Calculations on the nearest metal to an H on metal at an O vacancy holding one H (charge +1) in low-density a-InGaZnO$_{4}$ model with ρ = 5.24 g·cm⁻³ with r2SCAN ΔSCF (remark: not checked against measurements; a learned potential made the glass; without the cell's charged background, about 0.2 eV higher per unit of positive charge; some sites include a lasting rearrangement of the glass) yield an In 3d core-level shift (CLS) averaged over 4 In sites and referenced to the mean In binding energy in the defect-free film of 0.13 eV, an In 3d XPS binding-energy shift from the element's average in the defect-free film (lowest of 4 sites occupied by In) of -0.05 eV and a highest In 3d core-level shift among 4 In sites, relative to the mean In 3d binding energy of the defect-free film of 0.41 eV.
With LAK ΔSCF on r2SCAN geometries, we obtain for a random atom in amorphous multicomponent oxide with In, Ga and Zn cations in a mole ratio of 4:2:3 (pristine) (remark: not checked against measurements; a learned potential made the glass) a ΔE$_{B}$(In 3d) relative to the In average in the defect-free film (mean of 12 sites) of -0.02 eV, an In 3d core-level shift (CLS) from the mean In 3d BE of the defect-free film, minimum across 12 sites of -0.50 eV, a shift in In 3d core-electron binding energy (ΔCEBE) from the In average of the film without defects, maximum of 12 sites of 0.34 eV, a 1σ width of the In 3d core-level shift (CLS) distribution for 12 sites of 0.26 eV, an In 3d ⟨ΔE$_{b}$⟩ over the 5 sites with bonds to 5 O (zero at the mean In binding energy of the film without defects) of 0.10 eV and an In 3d ⟨ΔE$_{b}$⟩ over the 7 sites with bonds to 6 O (zero at the mean In binding energy of the film without defects) of -0.10 eV.
Calculations on an In atom (neighbours O at 2.09, 2.10, 2.13, 2.19 and 2.20 Å; nearest metal In at 3.00 Å) in amorphous multicomponent oxide with In, Ga and Zn cations in a mole ratio of 5:1:6 (melt-quench model no. 1, without defects) with r2SCAN ΔSCF (remark: not checked against measurements; a learned potential made the glass) yield an indium 3d core-level binding energy minus its mean value in the film without defects of 0.16 eV.
With HSE06 ΔSCF on r2SCAN geometries, we obtain for the nearest metal to an H on metal at an O vacancy holding two H (charge 0) in amorphous In-Ga-Zn oxide (In:Ga:Zn = 10:1:1) (remark: not checked against measurements; a learned potential made the glass) an In 3d core-level shift (CLS) averaged over 7 In sites and referenced to the mean In binding energy in the defect-free film of 0.02 eV, an In 3d XPS binding-energy shift from the element's average in the defect-free film (lowest of 7 sites occupied by In) of -0.24 eV, a highest In 3d core-level shift among 7 In sites, relative to the mean In 3d binding energy of the defect-free film of 0.34 eV and a 1σ spread of the In 3d core-level binding-energy shift over 7 sites where that atom is In of 0.25 eV.
With LAK ΔSCF on r2SCAN geometries, we obtain for an In atom (neighbours O at 2.15, 2.25, 2.31, 2.38 and 2.43 Å; H at 1.85 Å; nearest metal Zn at 2.90 Å; 1.74 Å from the defect) at an O vacancy holding one H (charge -1; as H on metal; the missing O was bonded to 3 In and 1 Zn; nearest metals In at 1.7 Å, Zn at 2.1 Å, In at 2.5 Å, In at 2.6 Å and In at 3.4 Å) in amorphous In-Ga-Zn oxide (In:Ga:Zn = 5:1:3) (remark: not checked against measurements; a learned potential made the glass; it may ionize in a larger cell; metals trap two of the electrons, and in HSE06 such forms are almost never as stable as charge +1; without the cell's charged background, about 0.2 eV higher per unit of positive charge) an indium 3d core-level binding energy minus its mean value in the film without defects of 0.10 eV.
Calculations on an In atom (with a share of the trapped electrons; neighbours O at 2.09, 2.16, 2.24 and 2.26 Å; nearest metal In at 3.11 Å; 2.04 Å from the defect) at an O vacancy (charge 0; the missing O was bonded to 3 In; nearest metals In at 1.7 Å, In at 2.0 Å, In at 2.6 Å, In at 3.8 Å and In at 3.8 Å) in amorphous In2O3 with r2SCAN ΔSCF (remark: not checked against measurements; a learned potential made the glass; it may ionize in a larger cell) yield an indium 3d core-level binding energy minus its mean value in the film without defects of -0.29 eV.
With HSE06 ΔSCF on r2SCAN geometries, we obtain for an In atom (neighbours O at 1.97, 2.00, 2.03 and 2.22 Å; nearest metal In at 3.00 Å; 2.42 Å from the defect) at an O vacancy (charge +2; the missing O was bonded to 1 In and 2 Zn; nearest metals In at 2.4 Å, Zn at 2.4 Å, Zn at 2.7 Å, In at 3.6 Å and In at 3.7 Å) in amorphous In-Zn mixed oxide with a molar In-to-Zn ratio of 5:1 (remark: not checked against measurements; a learned potential made the glass; without the cell's charged background, about 0.2 eV higher per unit of positive charge) an indium 3d core-level binding energy minus its mean value in the film without defects of 0.65 eV.
Calculations on an In atom (neighbours O at 2.07, 2.10, 2.14, 2.22 and 2.29 Å; nearest metal Ga at 3.03 Å) in amorphous In-Ga mixed oxide with a molar In-to-Ga ratio of 3:1 (melt-quench model no. 2, without defects) with LAK ΔSCF on r2SCAN geometries (remark: not checked against measurements; a learned potential made the glass) yield an indium 3d core-level binding energy minus its mean value in the film without defects of -0.12 eV.
With HSE06 ΔSCF on r2SCAN geometries, we obtain for an In atom (with a share of the trapped electrons; neighbours O at 2.21, 2.25, 2.33 and 2.35 Å; nearest metal Ga at 3.17 Å; 1.75 Å from the defect) at an O vacancy (charge 0; the missing O was bonded to 2 In and 1 Ga; nearest metals In at 1.8 Å, In at 2.3 Å, Ga at 2.6 Å, Ga at 3.0 Å and Ga at 3.3 Å) in amorphous In-Ga-Zn oxide (In:Ga:Zn = 3:2:1) (remark: not checked against measurements; a learned potential made the glass; it may ionize in a larger cell) an indium 3d core-level binding energy minus its mean value in the film without defects of -1.20 eV.
With r2SCAN ΔSCF, we obtain for an In atom (with a share of the trapped electrons; neighbours O at 2.14, 2.18, 2.26 and 2.56 Å; nearest metal Ga at 2.63 Å; 1.39 Å from the defect) at an O vacancy (charge 0; the missing O was bonded to 1 In and 2 Ga; nearest metals In at 1.4 Å, Ga at 2.0 Å, Ga at 2.5 Å, Zn at 3.5 Å and Ga at 3.5 Å) in amorphous multicomponent oxide with In, Ga and Zn cations in a mole ratio of 2:3:1 (remark: not checked against measurements; a learned potential made the glass) an indium 3d core-level binding energy minus its mean value in the film without defects of -0.58 eV.
With r2SCAN ΔSCF, we obtain for an In atom (with a share of the trapped electrons; neighbours O at 2.12, 2.12, 2.17 and 2.21 Å; nearest metal Ga at 2.83 Å; 1.94 Å from the defect) at an O vacancy (charge 0; the missing O was bonded to 1 In, 2 Ga and 1 Zn; nearest metals Ga at 1.5 Å, In at 1.9 Å, Zn at 2.0 Å, Ga at 2.4 Å and In at 3.2 Å) in amorphous multicomponent oxide with In, Ga and Zn cations in a mole ratio of 2:1:3 (remark: not checked against measurements; a learned potential made the glass) an indium 3d core-level binding energy minus its mean value in the film without defects of -0.33 eV.
With HSE06 ΔSCF on r2SCAN geometries, we obtain for an In atom (neighbours O at 2.07, 2.10, 2.12, 2.26 and 2.36 Å; H at 1.87 Å; nearest metal Ga at 3.04 Å; 1.87 Å from the defect) at interstitial H (charge -1; as H on metal; nearest metals In at 1.9 Å, In at 2.0 Å, In at 2.4 Å, Ga at 2.7 Å and Ga at 3.2 Å) in amorphous In-Ga mixed oxide with a molar In-to-Ga ratio of 2:1 (remark: not checked against measurements; a learned potential made the glass; usually not the lowest form at this charge; without the cell's charged background, about 0.2 eV higher per unit of positive charge) an indium 3d core-level binding energy minus its mean value in the film without defects of -0.38 eV.
Calculations on an In atom (bonded to 4 As at 2.64 to 2.66 Å; 6.6 Å into the InAs from the interface) in a stack of HfO$_{2}$ on indium-terminated (001) InAs with PBEsol ΔSCF on HSE06 geometries (remark: atoms' shifts narrowly missed their lab check; one small model of the interface) yield an In 3d core-level shift with respect to the mean binding energy in the InAs interior of 0.02 eV, an initial-state ΔBE(In 3d) vs. mean line in the InAs interior of 0.02 eV and a total minus initial-state In 3d core-level shift (both relative to the mean line inside the InAs) of 0.00 eV.
Calculations on an In atom (with a share of the trapped electrons; neighbours O at 2.14, 2.24, 2.27 and 2.31 Å; nearest metal Zn at 2.80 Å; 2.67 Å from the defect) at interstitial H (charge -1; as a hydroxyl; nearest metals In at 2.3 Å, Zn at 2.4 Å, In at 2.5 Å, Zn at 2.5 Å and In at 2.7 Å) in amorphous multicomponent oxide with In, Ga and Zn cations in a mole ratio of 4:1:1 with r2SCAN ΔSCF (remark: not checked against measurements; a learned potential made the glass; it may ionize in a larger cell; metals trap two of the electrons, and in HSE06 such forms are almost never as stable as charge +1; without the cell's charged background, about 0.2 eV higher per unit of positive charge) yield an indium 3d core-level binding energy minus its mean value in the film without defects of -0.64 eV.